crystal  space group  system  functional  remark  result  expt.
InAsNi₂O₆  R3  at the lattice parameters of InSbNi₂O₆  DFT (PBEsol)  -  max. atomic spin moment m_s 1.413 μB  -
chromium sulfur bromide (CrSBr)  -  freestanding sheet, +2.4% in-plane uniaxial strain perpendicular to the shortest lattice vector  PBEsol+U  -  max. atomic spin moment m_s 3.052 μB  -
MnBr2  C2/m  -  HSEsol  -  max. atomic spin moment m_s 4.534 μB  MnBr2 (trigonal, P-3m1): ordered moment = 5 μB (for Mn, 1.35 K)
Co₂Cs₂P₂O₇  Imm2  -  PBE+U  -  max. atomic spin moment m_s 2.640 μB  -
Cr₂CdB₂O₇  Pmn2₁  -  r2SCAN meta-GGA  -  max. atomic spin moment m_s 2.900 μB  -
InGdBa₂Se₅  Cmc2₁  -  PBE+U  -  max. atomic spin moment m_s 6.870 μB  -
CuFeV4O12  P-1  -0.5% uniaxial strain along [100]  DFT-LDA  -  max. atomic spin moment m_s 3.385 μB; energy relative to the unstrained structure 0.029 meV atom⁻¹; uniaxial stress (+ tensile, − compressive) -0.237 GPa  -
Re₂La₃O₁₀  C2/m  -2.25% biaxial strain in (001), no Poisson relaxation  LAK  -  max. atomic spin moment m_s 0.347 μB  -
SnNiI₆  R3  -  DFT-LDA  -  max. atomic spin moment m_s 1.163 μB; isotropic shear modulus μ (Hill approximation) 12.23 GPa; Hill-averaged Young's modulus 31.12 GPa; second-order elastic constant C11 46.06 GPa; second-order elastic constant C12 15.20 GPa; second-order elastic constant C13 12.97 GPa  -
FeBi₂ScO₆  R3  applied [112̄0]–[0001] shear of +6.75%  LDA+U  not the ground state  max. atomic spin moment m_s 4.067 μB  -
Mn₂Ge₂Se₂TeS  Pm  -  optB88-vdW  not the ground state  max. atomic spin moment m_s 4.539 μB  -
Fe3CoPtNi  P3m1  -  DFT-LDA  -  max. atomic spin moment m_s 2.511 μB  -
CrRb₃Ge₂O₇  P6₃/mmc  -  PBE+U  -  max. atomic spin moment m_s 2.910 μB  -
Mn3SSe2  C2/m  +4.5% biaxial strain in the (010) plane  LAK  -  max. atomic spin moment m_s 4.348 μB  -
CaMnAsBi  I4/mmm  +4.5% biaxial strain in (001), no Poisson relaxation  DFT (PBE)  -  max. atomic spin moment m_s 3.682 μB; energy relative to the unstrained structure 35.68 meV atom⁻¹; mean in-plane normal stress in the tension-positive convention 4.739 GPa  -
europous carbonate (EuCO₃)  R3m  pressure: 12 GPa  LAK  -  max. atomic spin moment m_s 6.490 μB  -
KCr3O8  C2/m  spins ferromagnetic  LDA+U  -  max. atomic spin moment m_s 2.030 μB  -
FeMn₂Cs₅O₆  I4̄2d  -  r2SCAN meta-GGA  -  max. atomic spin moment m_s 4.210 μB  -
β-silver vanadium trioxide  Cm  -  r2SCAN meta-GGA  -  max. atomic spin moment m_s 0.000 μB  -
Mn2PBiS6  -  sheet  HSE06 hybrid DFT  -  max. atomic spin moment m_s 4.143 μB  -
MgEu4Rh  F-43m  -  PBE+U  -  max. atomic spin moment m_s 6.820 μB  -
perovskite rubidium manganese trifluoride  -  -  RPBE  -  max. atomic spin moment m_s 4.509 μB  -
CoVZr  Amm2  -  DFT (PBE)  -  max. atomic spin moment m_s 0.000 μB  -
Pt₄Co₃LiO₁₂  Im3̄  -  r2SCAN meta-GGA  -  max. atomic spin moment m_s 2.320 μB  -